We ran r²SCAN on HSE06 geometries on Si on B's site next to a vacancy of B in BN [F-43m] (charge +1, spin 3/2, about Cs symmetry) and found that its net unpaired spin on all boron atoms combined is -0.07 electrons, its net unpaired spin on all nitrogen atoms combined is 3.06 electrons and its net unpaired spin on all silicon atoms combined is 0.00 electrons.